Calculated properties

Within r²SCAN+rVV10, the reaction SiH2Cl2(g) → SiHCl2* + H* (dissociative adsorption) at the two atoms of one dimer (bare Ge and bare Ge) on Si(001)-(2×1):H surface, apart from the reacting sites (2.36 nm² simulation cell) is found to have a r(Si-Ge), bond formed, in the product geometry of 2.36 Å and a r(H-Ge), bond formed, in the product geometry of 1.53 Å.